DFT results

* trigonal Al1 C2 Ta1 Ti2 in No. 156: DFT (r2SCAN) resistivity ρ at 300 K 37.0 μΩ·cm
* Pd3Al in R-3m: DFT (LDA) electronic density of states near the Fermi level (within about 0.4 eV) 0.748 states/eV per atom
* Au3Al in R-3m: DFT (LDA) (remark: doubtful) average vF 6.805 10⁵ m/s
* monoclinic Ca1 O2 Ru2 S4 in No. 5: DFT (LDA) heat of formation -1.02 eV atom⁻¹
* VRhZn in P4/nmm: optPBE-vdW mean atomic volume 13.9 Å³/atom
* orthorhombic Al3 As3 Bi2 In2 in No. 44, keeping the In2Al3As3Sb2 lattice: DFT-PBEsol (remark: without LO-TO splitting) maximum zone-center phonon frequency (no LO-TO splitting) 342 cm^-1
* tetragonal Au1 Cu2 In1 in No. 123: hybrid DFT (HSE06) (remark: doubtful) average vF 13.43 10⁵ m/s
* Zr2CrAu in Fm-3m: hybrid DFT (HSE06) νH 0.366, polycrystalline P-wave velocity 4.571 km s⁻¹, polycrystalline transverse sound velocity 2.099 km s⁻¹, Debye temperature ΘD from the average sound velocity 267.4 K
* BaScCu2Si2 in P-3m1: DFT (r2SCAN) product of resistivity and electron mean free path along the c direction 35.66 10⁻¹⁶ Ω m²
* trigonal Ni1 Pb2 Pt1 in No. 164: r2SCAN-L mean atomic volume 21.0 Å³/atom
* rhombohedral B1 Ga1 P2 in No. 160, +3% [1-100] uniaxial strain: r2SCAN+D4 mean atomic volume 16.0 Å³/atom
* KSiH3 in P21/m, on the lattice of RbSiH3: SCAN0 calculated Eg 3.85 eV
* K2PdS2 in Cmc21: DFT (LDA) (remark: doubtful: it includes the strain energy of another functional's geometry) heat of formation -1.01 eV atom⁻¹
* orthorhombic Ba2 O3 Sc1 in No. 71: DFT (r2SCAN) maximum first-shell Ba–neighbour separation r_max 2.843 Å
* monoclinic Al1 Cu1 Y1 in No. 12: MACE-MPA-0 (machine-learned potential) (remark: without LO-TO splitting) maximum zone-center phonon frequency (no LO-TO splitting) 264 cm^-1
* orthorhombic Mg3 O2 S2 Zn1 in No. 25: mBEEF (remark: doubtful: the cell and its end members may not have kept one structure) enthalpy of mixing ΔH_mix from the Pmmn end members Mg2OS and Zn2OS -33.14 meV/atom